{"compound": "CsCl-type RhIn", "space_group": "Pm-3m, no. 221", "method": "LDA", "N(E) within ~0.2 eV of EF [states/eV per atom]": 0.640, "average vF [10⁵ m/s]": 3.647}
{"compound": "bcc strontium", "method": "r2SCAN+rVV10", "N(E) within ~0.2 eV of EF [states/eV per atom]": 1.492, "average vF [10⁵ m/s]": 2.847, "Voigt–Reuss–Hill shear modulus [GPa]": 4.48, "isotropic Young's modulus in the Voigt–Reuss–Hill (VRH) scheme [GPa]": 11.84, "single-crystal elastic constant C11 [GPa]": 12.26, "single-crystal elastic constant C12 [GPa]": 10.37, "measured": "Sr (Fm-3m): shear modulus = 6.03 GPa; Sr (fcc, Fm-3m): Young's modulus = 15.69 GPa"}
{"compound": "tetragonal Ni2Co3", "space_group": "I4/mmm, no. 139", "method": "MVS", "N(E) within ~0.2 eV of EF [states/eV per atom]": 0.953, "spin polarisation in the vicinity of the Fermi level [%]": -71.83, "highest spin moment of any atom [μ_B]": 1.885}
{"compound": "rhombohedral Zr2Mo3Ni", "space_group": "R-3m, no. 166", "method": "PBEsol", "N(E) within ~0.2 eV of EF [states/eV per atom]": 1.079}
{"compound": "rhombohedral V3Nb2", "space_group": "R-3m, no. 166", "method": "LDA", "N(E) within ~0.2 eV of EF [states/eV per atom]": 1.702}
{"compound": "rhombohedral CaCoPt2Ga4", "space_group": "R-3m, no. 166", "method": "MS-B86bl", "N(E) within ~0.2 eV of EF [states/eV per atom]": 0.362, "spin polarisation in the vicinity of the Fermi level [%]": -9.12, "highest spin moment of any atom [μ_B]": 1.285}
{"compound": "hexagonal PtNi6Ge", "space_group": "P-6m2, no. 187", "system": "ISPIN = 1", "method": "LDA", "N(E) within ~0.2 eV of EF [states/eV per atom]": 1.808}
{"compound": "Na2TaBiSe6", "space_group": "R-3", "method": "HSE06", "remark": "doubtful", "N(E) within ~0.2 eV of EF [states/eV per atom]": 0.416}
{"compound": "cubic KPbTa2O6", "space_group": "Fm-3m, no. 225", "system": "-2% [110] uniaxial strain", "method": "r²SCAN", "N(E) within ~0.2 eV of EF [states/eV per atom]": 0.234, "E(ε) − E(0) [meV atom⁻¹]": 3.836, "stress along the uniaxial loading direction (positive for tension) [GPa]": -4.492}
{"compound": "RuNiPt6", "space_group": "I4/mmm", "method": "r²SCAN", "N(E) within ~0.2 eV of EF [states/eV per atom]": 1.472}
{"compound": "rhombohedral zirconium diselenide", "space_group": "R-3m, no. 166", "system": "fixed TiSe2 cell", "method": "rev-vdW-DF2", "N(E) within ~0.2 eV of EF [states/eV per atom]": 0.239, "average vF [10⁵ m/s]": 5.539}
{"compound": "GeSeTe", "space_group": "Immm", "system": "at 3 GPa", "method": "LDA", "N(E) within ~0.2 eV of EF [states/eV per atom]": 0.363}